Crystal, Case, Functional, Remark, Eth (Hf ejected as HfBrO2) [eV]
"rearranged form of bare monoclinic HfO2(001), then modified (O replaced by 2 Br: 0.9 per nm²)", "recoil ejection of HfBr from the surface, kick along the outward normal to the group HfBr as a whole with ligands that it shared with its neighbours, which has 5 Hf-O and 2 Br-Hf bonds to the surface and whose Hf lies 1.92 Å below the highest atom, 1.06 nm² cell at 0 K", r2SCAN molecular dynamics, "not checked against measurements; it probably comes clear as an ion, and the cost of making it neutral is counted; may be off, as the trajectory didn't conserve energy well; it passes close to another atom; a weaker kick sends it skimming sideways, and might free it in the end; the threshold for a recoil of one of its atoms alone could be quite different", 20.5